Computed values

Q: What does r²SCAN with HSE06 band edges give for Pb incorporated on the Bi sublattice (Pb_Bi) in Bi6 Ca1 O20 V4 [No. 2] (most favourable growth environment for this defect, position 2i, (x, y, z) = (0.2, 0.71, 0.67))?
A: The energy of formation for net charge +1 with the electron chemical potential at the VBM is 0.36 eV and the energy of formation for net charge -1 with the electron chemical potential at the VBM is 2.32 eV.

Q: What does r2SCAN give for the (10-11) surface plane of Al1 La1 Si2 [No. 164] (outermost layer Si, subsurface Al)?
A: The mean of the two principal surface stresses (tension positive) is -0.1 N/m.

Q: What does r²SCAN with HSE06 band edges give for Cl on O's site in Mg3Nb2O8 [Cmce] (site 8f at 0 0.0 0.24, in the growth that favours it most) (remark: further charges may be stable)?
A: The energy of formation for net charge +1 with the electron chemical potential at the VBM is -3.19 eV and the energy of formation for net charge 0 with the electron chemical potential at the VBM is 1.56 eV.

Task: estimate the r2SCAN result for the (10-10) surface of hcp Ni [P63/mmc] (ending in Ni over Ni).
Answer: work function φ 4.73 eV
Measurements on Ni (Fm-3m) find a work function of 5.35 eV.

Task: estimate the r²SCAN with HSE06 band edges result for a N vacancy defect (Vac_N) in Ba1 N10 Si7 [No. 7] (Wyckoff position 2a at (0.22, 0.16, 0.34), chemical potentials most favourable to the defect) (remark: further charges may be stable).
Answer: energy of formation for net charge -3 with the electron chemical potential at the VBM 16.25 eV

Q: What does r2SCAN give for the (10-11) surface of CuHPO4 [R-3] (ending in Cu over HO4, from the bulk band edges)?
A: The VBM depth below vacuum is 7.49 eV.

Q: What does r2SCAN give for the (10-10) surface of Pt2Ga3 [P-3m1] (ending in PtGa over PtGa and, on the other side, ending in Ga over PtGa)?
A: The average surface formation energy is 1.11 J m⁻² and the tensile surface stress averaged over both faces and all in-plane directions is 1.5 N/m.

Q: What does HSE06 give for the vacancy–Mg complex (Vac_Al–Mg_Al) in α-Al2O3 [No. 167] (remark: Mg_Al–v_Al(0) can rearrange into a lower defect; Mg_Al–v_Al can rearrange into a lower defect)?
A: The trap level Et − Ev (−1/0) is 1.52 eV and the trap depth Ec − Et (−1/0) is 6.58 eV.

Task: estimate the r²SCAN with HSE06 band edges result for a H interstitial (H_i) in La2 O8 S2 Ta3 [No. 58] (in the growth limit that most favours this defect).
Answer: energy of formation for net charge +1 with the electron chemical potential at the VBM 0.73 eV, energy of formation for net charge 0 with the electron chemical potential at the VBM 1.52 eV and energy of formation for net charge -1 with the electron chemical potential at the VBM 2.54 eV

Q: What does r2SCAN give for the (0 0 1) surface plane of monazite-type YPO4 (outermost layer half a plane of O, subsurface Y)?
A: The offset of occupied surface levels above the VB edge is 0.61 eV, the offset of the empty surface band minimum below the bulk CBM is 0.17 eV and the mean of the two principal surface stresses (tension positive) is 1.1 N/m.

Task: estimate the r²SCAN+U result for a chemically disordered alloy of La0.5Y0.5CoO3 [No. 62].
Answer: mean absolute spin magnetic moment within Co atomic spheres 2.90 Bohr magnetons and mean absolute spin magnetic moment within O atomic spheres 0.06 Bohr magnetons

Q: What does r2SCAN give for the (21-30) surface plane of 2H delafossite CuAlO2 (outermost layer CuO2, subsurface 2 Al)?
A: The out-of-plane displacement of outer copper atoms (positive away from the slab centre) is -0.05 Å and the out-of-plane displacement of outer oxygen atoms (positive away from the slab centre) is 0.00 Å.

Task: estimate the r2SCAN result for the (0 0 1) surface plane of Ba1 O9 Te1 W2 [No. 4] (outermost layer O, subsurface Te, from the bulk band edges).
Answer: VBM depth below vacuum 8.10 eV

Task: estimate the r2SCAN result for the (0 0 1) surface plane of Bi1 O5 Pb1 V1 [No. 12] (outermost layer O, subsurface V).
Answer: out-of-plane displacement of outer oxygen atoms (positive away from the slab centre) -0.29 Å

Q: What does r²SCAN with HSE06 band edges give for interstitial H in Li4Ca2MgSi2N6 [C2/m] (in the growth that favours it most)?
A: The E_form (EF at midgap) is 1.49 eV.

Q: What does r²SCAN with HSE06 band edges give for Sb on Te's site in CaTiTeO6 [P312] (in the growth that favours it most) (remark: further charges may be stable)?
A: The energy of formation for net charge +1 with the electron chemical potential at the VBM is 2.23 eV, the energy of formation for net charge 0 with the electron chemical potential at the VBM is 2.06 eV and the energy of formation for net charge -1 with the electron chemical potential at the VBM is 3.44 eV.

Task: estimate the r2SCAN result for the (1 1 0) surface plane of double perovskite NaBa2OsO6 (outermost layer 2 O, subsurface NaBa2OsO2).
Answer: surface formation energy 0.74 J m⁻²

Q: What does r²SCAN with HSE06 band edges give for C on N's site in InGa3N4 [P3m1] (site 1b at 1/3 2/3 0.44) (remark: further charges may be stable)?
A: The trap level Et − Ev (−1/0) is 0.46 eV and the trap depth Ec − Et (−1/0) is 1.40 eV.

Task: estimate the r²SCAN+rVV10 with HSE06 band edges result for a S vacancy defect (Vac_S) in Bi1 S3 Sb1 [No. 62] (growth environment most conducive to this defect, lattice site 4c (0.32, 0.25, 0.21)) (remark: further charges may be stable).
Answer: E_form (EF at midgap) 0.86 eV

Q: What does r2SCAN give for the (010) surface of Cu3PSe2S2 [Pmn21] (ending in Cu2S2 over CuPSe)?
A: The mean of the two principal surface stresses (tension positive) is -0.1 N/m.

Task: estimate the r²SCAN with HSE06 band edges result for O vacancy in NaBaP3O9 [P212121] (site 4a at 0.18 0.69 0.13, in the growth that favours it most) (remark: further charges may be stable).
Answer: energy of formation for net charge +2 with the electron chemical potential at the VBM -4.07 eV, energy of formation for net charge +1 with the electron chemical potential at the VBM -1.03 eV and energy of formation for net charge 0 with the electron chemical potential at the VBM 1.16 eV

Task: estimate the r2SCAN result for the (1 1 0) surface plane of Al2 As4 Ca3 [No. 15] (outermost layer As, subsurface Al, from the bulk band edges).
Answer: electron affinity χ 2.54 eV

Task: estimate the r²SCAN with HSE06 band edges result for a Ge vacancy defect (Vac_Ge) in Be2 Ge1 P4 Sn1 [No. 82] (remark: further charges may be stable).
Answer: emission linewidth at 300 K for electron capture by the +1 charge state 0.30 eV

Task: estimate the r2SCAN result for the (0 0 1) surface plane of Ge1 In2 S4 [No. 62] (outermost layer S, subsurface S, from the bulk band edges).
Answer: VBM depth below vacuum 5.87 eV